First-principles data

r2SCAN run on Li2Cu2SeTe (space group P-6m2) finished: theoretical bandgap energy = 0.18 eV
BEEF-vdW run on MgScAuCu (space group F-43m) finished: formation energy = -0.47 eV per atom
r2SCAN run on HfIrGe2 (space group P4/nmm) finished: density = 12.58 g cm⁻³, mean nearest-neighbour distance = 2.673 Å, cell parameter a = 3.943 Å, c-axis length = 8.759 Å, average distance from the Ir site to its 4 nearest neighbors = 2.520 Å
r2SCAN run on LaAu2In2 (space group I4/mmm) finished: formation energy = -0.70 eV per atom